At the transition-state theory on HSE06-D3(BJ)//r2SCAN+rVV10 level, the etch step (*Si)SiH2Cl + HCl(g) → *SiH + SiH2Cl2(g) (HCl breaking the last Si-Si back bond) on H-terminated Si(111) (one H per surface Si atom) (cell area 1.15 nm²) (remark: r2SCAN+rVV10 missed its lab check on barriers) shows a log10 of the rate of passage through the TS in s⁻¹ per free site from the gas-phase reactant at 1 Torr and 25 °C of -19.7, a log10 of the rate of passage through the TS in s⁻¹ per free site from the gas-phase reactant at 1 Torr and 250 °C of -10.2, a log10 of the rate of passage through the TS in s⁻¹ per free site from the gas-phase reactant at 1 Torr and 600 °C of -5.1, a log10 of the elementary-step rate constant in s⁻¹ from the adsorbed state at T = 25 °C of -14.1 and a log10 of the elementary-step rate constant in s⁻¹ from the adsorbed state at T = 250 °C of -3.2.
According to transition-state theory on ωB97M-V//r2SCAN+rVV10 with a CCSD(T) cluster correction, the reaction O-Zr(NMe2)3* + NH3 → O-Zr(NH2)(NMe2)2* + HNMe2 (co-reactant's ligand exchange; following O-H* + Zr(NMe2)4 → O-Zr(NMe2)3* + HNMe2; the grafted Zr is bonded to one O and one OH of the surface) on alpha-cristobalite SiO2 (101) surface, single silanol coverage 4.9 /nm² (1.63 nm² supercell) (remark: r2SCAN+rVV10 missed its lab check on barriers; a barrierless path may exist; a lower path may exist) has a log rate (base 10, s⁻¹ per free site) with the gas at 1 Torr as the initial state, at 100 °C of -4.0, a log rate (base 10, s⁻¹ per free site) with the gas at 1 Torr as the initial state, at 200 °C of -2.9, a log rate (base 10, s⁻¹ per free site) with the gas at 1 Torr as the initial state, at 300 °C of -2.1, a log rate (base 10, s⁻¹ per free site) with the gas at 1 Torr as the initial state, at 400 °C of -1.5, a log10 k_ads→TS (k in s⁻¹) at 100 °C of -2.7 and a log10 k_ads→TS (k in s⁻¹) at 200 °C of 0.4.